Calculated properties

HSE06 run on w-AlN, Pd(Al) defect, charge 0, spin 3/2, about C3v symmetry, nucleus: Al with 4 N at 1.89 to 1.91 Å, 4.98 Å from the atom with the most spin finished: ²⁷Al nuclear quadrupole coupling constant (NQCC) = 2.46 MHz, asymmetry of the EFG tensor = 0.00, Voronoi spin population of the atom = 0.003 electrons, site-projected net spin of s character (PAW sphere) = 0.001 electrons, integrated p spin density inside the atomic PAW sphere = 0.002 electrons, d-orbital spin population in the atom's PAW sphere = 0.001 electrons
DD-PBE0 on r2SCAN geometries run on an extra Ni atom in amorphous AlN, charge +2, Fermi level at mid-gap, mean over cells' lowest sites (remark: not checked against measurements; a learned potential made the glass) finished: dissolution energy with respect to a free Ni atom = -1.96 eV
r2SCAN run on interstitial H in amorphous Sn-Zn oxide (Sn:Zn = 1:2), charge -1, with H bonded to Zn at 1.61 Å, Zn at 1.91 Å, Zn at 1.91 Å, and 2.47 Å from the nearest O (remark: a learned potential made the glass; this method's wavenumbers just missed their lab check) finished: frequency of the highest harmonic H mode = 1665 cm⁻¹, q_Bader(H) = -0.44 e
r2SCAN+rVV10 on rev-vdW-DF2 geometries run on bare WC(0001), ending in W, ordered monolayer of the thiol C6H6S (R-SH → RS* + ½ H2, R = phenyl), 3.42 molecules/nm², 1 per cell (remark: not checked against measurements; a ring has leant over, and binds through its carbons) finished: grafting energy per molecule from the vapour onto the ungrafted surface (favourable when negative) = -3.08 eV
rev-vdW-DF2 run on SiCl4(ads) on NiSi2(111) with Si termination and a precoverage of 15.6 Si/nm², supercell area of 1.15 nm² (remark: this method missed its lab check on clean surfaces) finished: surface binding energy of the adsorbate, E_b (negative if bound) = -0.36 eV, change in adsorption energy relative to the clean surface (positive = weaker binding) = 0.05 eV
HSE06 on r2SCAN geometries run on amorphous indium zinc oxide with an atomic In:Zn ratio of 1:3, O atom (bonded to 3 In and 1 Zn at 2.00 to 2.36 Å), pristine, quenched model 7 (remark: such values missed their lab check; a learned potential made the glass) finished: ¹⁷O QCC (C_Q) = -2.27 MHz
r2SCAN+rVV10 run on antipolar orthorhombic (Pbca) HfO2 with N on 3.12% of the anion sites and compensating vacancies on 1.56% of the O sites, clamped to the polar phase's (001) plane at -2% biaxial strain, in its own lowest orientation, Hf32O61N2 cell (remark: not checked against measurements) finished: short lattice constant of the pseudocubic cell = 4.919 Å, intermediate pseudocubic lattice parameter = 5.123 Å, largest pseudocubic lattice parameter = 5.231 Å
rev-vdW-DF2 run on substitutional Pd impurity at a lattice site 1.4 Å beneath the (100) surface of Mo finished: h_Pd above the clean-surface top atomic plane = -1.09 Å, Pd displacement from the ideal lattice site = 0.35 Å, shortest d(Pd–Mo) = 2.83 Å, Bader charge of the palladium atom = -0.77 e, maximum host-atom displacement = 0.58 Å